Simulation summary

With r2SCAN+rVV10, we obtain for the reaction Hf-O + HBr → Hf-Br + H-O of one molecule with one Hf-O bond in Hf2Si2O5N2 (amorphous) (at one 2.05 Å bond picked for a low transition state, with the attacked Hf bonded to 4 O and 1 N, and the leaving O to 1 Si and 1 Hf at an angle of 139° to the bond, before the molecule comes) (remark: a learned potential made the glass) a Bader charge of the attacked Hf of 2.64 e and a Bader charge of the leaving O of -1.50 e.
Calculations on the reaction Hf-O + H2S → Hf-SH + H-O of one molecule with one Hf-O bond in HfSiO4 (amorphous) (at one 2.02 Å bond picked as typical, with the attacked Hf bonded to 6 O, and the leaving O to 3 Hf at angles of 113° and 147° to the bond, at the transition state) with r2SCAN+rVV10 (remark: a learned potential made the glass; other bonds change too; the attacked bond doesn't fully break) yield a Bader charge of the attacked Hf of 2.62 e, a Bader charge of the leaving O of -1.28 e, a Bader charge of the molecule's S of -0.26 e and a Bader charge of the transferred H of 0.26 e.